Computed values

crystal  space group  system  functional  remark  IP [eV]
Bi₂Se₃(100) slab  Pnma, orthorhombic  17.5 Å thick  PBEsol+D3  -  5.30
InGaSe2  Pm  sheet, 2 layers  PBE+D3(BJ)  -  5.55
Sb₂STe₂  R3m, rhombohedral  freestanding sheet, 3L  r2SCAN+rVV10  doubtful  3.91
Ga5AlN6  P31m  (10-10) surface, 4.8 Å film  vdW-DF-C09  -  5.61
Mg3P2  Pn-3m  (111) surface, 7.0 Å film  DFT (r2SCAN)  -  4.24
BiSb3Se4Te2  -  sheet  WC  -  5.76
anatase HfO₂(001) slab  -  5.2 Å thick  HSE06@PBE  -  7.11
wurtzite BP(101̄0) slab  -  13.8 Å thick  WC  -  4.76